DFT results

Compound; Symmetry; System; Functional; Remark; ²⁹Si principal hyperfine coupling constant (smallest in magnitude) [MHz]; Middle principal silicon-29 HFC value by magnitude [MHz]; Largest-magnitude principal value of the ²⁹Si hyperfine tensor [MHz]
β-Si3N4; P63/m; Fe on Si's site, charge +1, spin 5/2, about Cs symmetry, nucleus: Si with 4 N at 1.72 to 1.74 Å, 3.1 Å from the atom with the most spin, mean of 2 alike; hybrid DFT (HSE06); "a state with opposed spins is lower; not HSE06's ground state; the isotropic part lacks core polarization"; -4.09; -4.33; -5.83
diamond cubic elemental silicon; -; ruthenium at an interstitial site, charge -1, spin 1/2, about D2d symmetry, nucleus: Si with 4 Si at 2.31 to 2.38 Å and 1 Ru at 2.44 Å, 2.44 Å from the atom with the most spin, mean of 4 alike; hybrid DFT (HSE06); the isotropic part lacks core polarization; -0.01; 0.55; -24.9
hafnon (hafnium orthosilicate); -; germanium atom occupying a hafnium lattice site, charge -1, spin 1/2, about C2v symmetry, nucleus: Si with 4 O at 1.62 to 1.63 Å, 3.7 Å from the atom with the most spin, mean of 2 alike; hybrid DFT (HSE06); "this charge is never the stable one; the isotropic part lacks core polarization"; -11.5; -11.6; -16.2
4H-carborundum; P6_3mc, No. 186; carbon self-interstitial paired with nitrogen at an interstitial site, 4H polytype, charge 0, spin 1/2, about C1 symmetry, nucleus: Si with 4 C at 1.85 to 1.90 Å, 2.76 Å from the atom with the most spin; hybrid DFT (HSE06); "this charge is never the stable one; the isotropic part lacks core polarization"; -105; -106; -128
quartz (silicon dioxide); P3_221, No. 154; yttrium atom occupying a silicon lattice site, charge +1, spin 1, about C1 symmetry, nucleus: Si with 4 O at 1.60 to 1.66 Å, 1.66 Å from the atom with the most spin; hybrid DFT (HSE06); "a lower, rearranged state exists; the isotropic part lacks core polarization"; 17.5; 18.2; 19.8